Simulation summary

With ωB97M-V//ωB97X-D3(BJ), we obtain for the gas-phase dissociation PdCl2(PMe3)⁺ → PdCl(PMe3)⁺ + Cl (remark: not checked against measurements) a dissociation energy at 0 K of 1.77 eV.

With transition-state theory on rev-vdW-DF2//r2SCAN+rVV10, we obtain for the reaction O-H* + Ru(tmm)(CO)3 → O-Ru(CO)3(tmm·H)* (Ru(tmm)(CO)3 = tricarbonyl(trimethylenemethane)ruthenium) at a full inhibitor layer of acetylacetone (enol) (bound by Hacac + OH* → C5H7O2* + H2O; 3.1 per nm²) on a-Ta2O5 (4.7 OH/nm²) (A = 1.27 nm², P = 10 Pa) (remark: not checked against measurements; one patch of a glass that a learned potential made; the product can fall back, so it assumes a further step that takes 1 s; the slab has a lower form; with estimated vibrations) a log10 of the net rate per site in s⁻¹, ignoring competing reactions (150 °C) of -18.5, a log10 of the net rate per site in s⁻¹, ignoring competing reactions (250 °C) of -17.7 and a log10 of the net rate per site in s⁻¹, ignoring competing reactions (350 °C) of -17.1.

Calculations on a B atom (in BCl2; bonded to 2 Cl, and to 2 O of the surface) of reacted BCl3 (split into BCl2 (on Al and O) and Cl (on Al)) on bare, unpassivated (0001) surface of the α polymorph of Al2O3 (at a coverage of 0.73/nm²) with HSE06 ΔSCF on r2SCAN+rVV10 geometries (remark: its lab check passed, but had no case like this; other products may be lower) yield a core-level B 1s binding energy (from the vacuum level of the adsorbate-free surface, calibrated to one measured line) of 198.60 eV.

Calculations on an O atom (bonded to 4 In at 2.08 to 2.26 Å) in amorphous oxide with a metal composition of In:Ga:Zn = 10:1:1 (melt-quench model no. 2, without defects) with LAK on r2SCAN geometries (remark: such values missed their lab check; a learned potential made the glass) yield a quadrupole coupling C_Q of ¹⁷O of -2.80 MHz.

Calculations on the gas-phase ion-pair formation e⁻ + GaMeF → GaMe⁺ + F⁻ + e⁻ with PBE0-D3(BJ)//ωB97X-D3(BJ) (remark: not checked against measurements) yield a thermochemical threshold energy at 0 K of 8.51 eV.

Calculations on S substituting for Cu at the metastable form of the coincidence interface of Al-terminated θ-CuAl2(001) with N-terminated WC-type TaN(0001) (solute replacing Cu, d = 2.2 Å from the interface plane, solute density 1/1.08 nm⁻², coincidence cell 3:15, twist 15°, ε(TaN) = 0.1%, -3.7%) with r²SCAN (remark: not checked against measurements; an idealized interface, with no sites tried inside the TaN; the clean interface may be only metastable; a lower structure may exist) yield a segregation energy from a substitutional site in bulk CuAl2 (negative if bound) of -1.70 eV.

Calculations on the gas-phase reaction Al(dmap)I2 → Al(CH3)I2 + CH3N(CH3)CH2CHO (dmap: 1-dimethylamino-2-propoxide) with r2SCAN+rVV10//PBE0-D3(BJ) (remark: not checked against measurements) yield a reaction enthalpy at 298 K of 300.4 kJ/mol.

With r2SCAN+rVV10, we obtain for BCl3 adsorbed on amorphous SiO2 with 4.1 OH per nm² (coverage 0.69 per nm², intact) (remark: one small patch, and a learned potential made the glass; the surface is metastable, as it has a lower form) a shortest bond from adsorbate B to surface O of 1.53 Å, a shortest hydrogen bond (O-H···Cl, from the surface's H to the acceptor) of 2.31 Å and a largest change in B-Cl bond length on adsorption of 0.152 Å.

With r²SCAN, we obtain for a Zn atom (bonded to 5 O; 3.68 Å from the defect) at an O vacancy (charge 0; the missing O was bonded to 4 Zn; nearest metals Zn at 1.5 Å, Zn at 1.8 Å, Zn at 2.0 Å, Zn at 2.4 Å and Zn at 3.2 Å) in amorphous In-Zn oxide (In:Zn = 1:5) (remark: not checked against measurements; a learned potential made the glass; with the core hole its sign may differ) an initial-state Zn 1s binding-energy shift (relative to its element's mean in the defect-free film) of -0.28 eV and an initial-state Zn 1s binding-energy shift (relative to the same atom without the defect) of 0.01 eV.

Calculations on the aqueous conversion of [Cu(C10H12N2O8)]²⁻ (distorted octahedral, doublet, ligand bound by 2 amine N and 4 carboxyl O) to [Cu(C10H12N2O8)(H2O)]²⁻ (octahedral, doublet, ligand bound by 2 amine N and 3 carboxyl O) (balanced by liquid water; ligand, in any protonation state: ethylenediaminetetraacetate) with r2SCAN-D4/SMD//B3LYP-D4 with no outer waters (remark: not checked against measurements) yield a standard Gibbs energy change at 25 °C of 10.7 kJ/mol.

Calculations on the gas-phase dissociative ionization e⁻ + BCl(OiPr) → BCl⁺ + OiPr + 2 e⁻ with PBE0-D3(BJ)//ωB97X-D3(BJ) (remark: not checked against measurements) yield a thermochemical threshold energy at 0 K of 14.08 eV.

Calculations on the gas-phase abstraction MoO2I2 + H → MoO2I + HI with transition-state theory with Eckart tunneling on CCSD(T)//ωB97X-D3(BJ) (remark: not checked against measurements; in ωB97M-V at 300 °C it's limited by collisions, so only an upper bound; part of the path wasn't followed, so the barrier may be higher; a far lower saddle may exist; overstated, as the saddle lies below the reactants; its basis overbinds saddles with such heavy atoms, so the barrier is probably too low) yield a log10 of the rate constant in cm³ molecule⁻¹ s⁻¹ (100 °C, high-pressure limit) of -8.7, a log10 of the rate constant in cm³ molecule⁻¹ s⁻¹ (200 °C, high-pressure limit) of -8.6, a log10 of the rate constant in cm³ molecule⁻¹ s⁻¹ (300 °C, high-pressure limit) of -8.6 and a log10 of the rate constant in cm³ molecule⁻¹ s⁻¹ (400 °C, high-pressure limit) of -8.5.

Calculations on an O atom (bonded to 2 In and 1 Ga; 3.90 Å from the defect) (the higher in coupling of 2 such) at interstitial H (charge -1; as H on metal; nearest metals Ga at 1.5 Å, In at 3.0 Å, Ga at 3.2 Å, Ga at 3.4 Å and Ga at 3.5 Å) in a-InGaZnO4 at a low density of 4.75 g/cm³ with LAK on r2SCAN geometries (remark: such values missed their lab check; a learned potential made the glass; usually not the lowest form at this charge) yield a quadrupole coupling C_Q of ¹⁷O of 3.03 MHz.

Calculations on the reaction IrOI2(g) + e⁻ → IrOI⁻(g) + I(g) with B2GP-PLYP-D3(BJ)//ωB97X-D3(BJ) (remark: not checked against measurements; includes a large, rough spin-orbit shift; a ground state's spin is unsure; spin-contaminated) yield a thermochemical threshold energy at 0 K of -0.10 eV.

With r2SCAN ΔSCF on r2SCAN+rVV10 geometries, we obtain for an O atom (in C5MoO5; bonded to C; one of 3 alike) of the adsorbed product of the step Mo(CO)6 → Mo(CO)5* + CO* on clean W(110) surface (at a coverage of 0.88/nm²) (remark: its lab check passed, but had no case like this; the product may have lower forms; a charge-transfer final state, so the main line may lie higher) a core-level O 1s binding energy (from the Fermi level, calibrated to one measured line) of 532.41 eV.

With r2SCAN+rVV10, we obtain for one K atom on free-standing monolayer h-BN with a single B vacancy (at the transition state for passing through) a distance from the sheet's mid-plane of 0.09 Å, a Bader charge of K of 0.78 e, a Hirshfeld moment of K of 0.15 μB, a net spin moment of 2 μB, a shortest K-N distance of 2.18 Å and a shortest K-B distance of 2.59 Å.

Calculations on an intact N2 molecule in the interstitial space of amorphous In–Ga–Zn oxide (In/Ga/Zn = 5/1/3) (at a site beside a void where it rests at charge 0 as an N2 molecule, with N bonded to Zn at 2.18 Å, and N bonded to In at 2.53 Å, Fermi level at the conduction band minimum, against N2 gas) with HISS (remark: a learned potential made the glass; not checked against measurements; without dispersion; one site in one model) yield a formation energy (charge 0) of 1.70 eV.

With r²SCAN, we obtain for an In atom (neighbours O at 2.09, 2.11, 2.16, 2.16, 2.24 and 2.32 Å; nearest metal Ga at 2.91 Å) in amorphous oxide with a metal composition of In:Ga:Zn = 1:3:2 (melt-quench model no. 3, without defects) (remark: not checked against measurements; a learned potential made the glass) an initial-state In 1s binding-energy shift (relative to its element's mean in the defect-free film) of -0.22 eV.

With optB88-vdW//rev-vdW-DF2, we obtain for the reaction cyclo[C(C(C)2)CHCHC(CH2)CHCH]* → cyclo[C(CC)CHCHC(CH2)CHCH]* + C* on Ru(0001) (remark: the same calculation in rev-vdW-DF2 missed its lab check) an activation barrier from the adsorbed reactant of 1.03 eV.

With PBEsol on r2SCAN geometries, we obtain for an extra Sb atom in amorphous SiO2 (charge -1, Fermi level at mid-gap, mean over cells' lowest sites) (remark: not checked against measurements; a learned potential made the glass) a solution energy (against bulk Sb) of 4.49 eV and a solution energy (against a free Sb atom) of 1.39 eV.

Calculations on an O atom (bonded to 3 In and 1 Zn at 2.02 to 2.28 Å) in amorphous oxide with a metal composition of In:Ga:Zn = 2:2:1 (melt-quench model no. 7, without defects) with r2SCAN with semicore states (remark: such values missed their lab check; a learned potential made the glass) yield a quadrupole coupling C_Q of ¹⁷O of -2.08 MHz.

With transition-state theory on optB88-vdW//r2SCAN+rVV10 (no better than guessing on published processes), we obtain for the initial uptake of RuO4 after the inhibitor pivalic acid (100 Pa; a layer with a one-molecule gap in each cell wherever it stays) on bare TiN(100) versus amorphous SiO2 with 4.1 OH per nm² (precursor at 10 Pa) (remark: r2SCAN+rVV10 missed its lab check on sticking probabilities; first steps on ideal surfaces, not a film's selectivity; one patch of a glass that a learned potential made; the limits are for a further step that takes 1 s or no time; the slab has a lower form; this approach missed its lab check on selectivity; uptake on TiN(100) is rough) a lower limit of log10 of the uptake rate on TiN(100) over that on SiO2 (150 °C) of 10.1 and a upper limit of log10 of the uptake rate on TiN(100) over that on SiO2 (150 °C) of 22.2.

With RPBE//rev-vdW-DF2, we obtain for the elementary step CH3OH* → CH3O* + H* on CO-covered Rh(111) with 9.9 preadsorbed CO per nm² (periodic surface cell of 1.01 square nanometres) (remark: the barrier may be too high, as the path starts above the reactants' lowest state; the reactant is unbound in this method, so this means little) an activation barrier from the adsorbed reactant of 1.48 eV.

Calculations on the gas-phase reaction WCl5 + SiF(OSiH3)3 → WCl4F + SiCl(OSiH3)3 (second reactant: a molecular model of a fluoride; surface modeled: silica) with transition-state theory with Eckart tunneling on PBE0-D3(BJ)//ωB97X-D3(BJ) (remark: not checked against measurements; strong spin-orbit coupling is left out) yield a log10 of the rate constant in cm³ molecule⁻¹ s⁻¹ (100 °C, high-pressure limit) of -26.8, a log10 of the rate constant in cm³ molecule⁻¹ s⁻¹ (200 °C, high-pressure limit) of -24.6, a log10 of the rate constant in cm³ molecule⁻¹ s⁻¹ (300 °C, high-pressure limit) of -23.0 and a log10 of the rate constant in cm³ molecule⁻¹ s⁻¹ (400 °C, high-pressure limit) of -21.9.

With optB88-vdW//rev-vdW-DF2, we obtain for Al(N(CH3)2)2(Cp)* → Al(N(CH3)2)(Cp)* + N(CH3)2* on the Al/Ni-terminated NiAl(110) surface (remark: this method puts whole depositions too far uphill) a reaction energy (each species adsorbed separately) of 0.24 eV.

With scalar-relativistic r2SCAN, we obtain for the Mn + Rb system (two neutral atoms in free space) (lowest electronic state found, relative to the separated-atom limit) (remark: not checked against measurements) an interaction energy (1.2 Å apart) of 49.63 eV, an interaction energy (1.3 Å apart) of 33.06 eV, an interaction energy (1.4 Å apart) of 22.20 eV, an interaction energy (1.5 Å apart) of 15.17 eV, an interaction energy (1.6 Å apart) of 10.57 eV and an interaction energy (1.8 Å apart) of 5.359 eV.

Calculations on an O atom (bonded to 1 In, 1 Ga and 1 Zn at 1.86 to 2.17 Å) in amorphous oxide with a metal composition of In:Ga:Zn = 3:1:2 (melt-quench model no. 1, without defects) with LAK on r2SCAN geometries (remark: such values missed their lab check; a learned potential made the glass) yield a quadrupole coupling C_Q of ¹⁷O of 2.66 MHz.

Calculations on Pb at the Ge position (Pb_Ge) in rutile GeO2 (chemical potentials referenced to the elemental phases) with HSE06 (remark: not checked against measurements) yield a formation energy with Fermi level in mid gap of 4.20 eV, a most stable charge with Fermi level in mid gap of 0.00 e and a formation energy with Fermi level at valence band top (charge 0) of 4.20 eV.

Calculations on the etch reaction ScF3(s) + 2 HCl(g) → ScFCl2(g) + 2 HF(g) of bulk ScF3 (space group Pm-3m) with r2SCAN+rVV10 yield an overall reaction energy per atom removed of 4.00 eV.

Calculations on an O atom (bonded to Mo, and to 2 Mo of the surface) of intact adsorbed MoO2Cl2 on 0.5 ML O(3-fold hollow)/Mo(110)-(2×1) (at a coverage of 0.89/nm²) with PBEsol ΔSCF on r2SCAN+rVV10 geometries (remark: its lab check passed, but had no case like this; partly dissociated, with a bond stretched by over 18%) yield a core-level O 1s binding energy (from the Fermi level, calibrated to one measured line) of 530.89 eV.

With CCSD(T)//PBE0-D3(BJ), we obtain for the gas-phase reaction MoBr5 + NH3 → MoBr4(NH2) + HBr (remark: not checked against measurements; the barrier from the reactants' complex may be much higher) an activation enthalpy at 298 K (one step, from separated reactants) of 36.1 kJ/mol.

With r2SCAN ΔSCF on r2SCAN+rVV10 geometries, we obtain for an N atom (bonded to 2 C and Hf, and to Ti of the surface; N-C 1.46 to 1.47 Å, N-Hf 2.29 Å, N-surface Ti 2.28 Å; one of 2 alike) of intact adsorbed HfCp(NMe2)3 on bare (100) face of TiN (at a coverage of 0.86/nm²) (remark: its lab check passed, but had no case like this; the hole is probably overscreened in this small cell) a core-level N 1s binding energy (from the Fermi level, calibrated to one measured line) of 399.17 eV, a core-level N 1s binding-energy shift (relative to the substrate's own line) of 1.95 eV and a final-state (screening) part of the N 1s shift (relative to the substrate's own line) of 1.15 eV.